| crystal | symmetry | case | theory | closest separation of the Ir atom pair [Å] |
|---|---|---|---|---|
| Zr4IrPt7Ag4 | Immm, No. 71 | middle impurity pair | r2SCAN | 3.940 |
| Ta4Co7IrAl4 | Amm2, No. 38 | middle impurity pair | r2SCAN | 4.223 |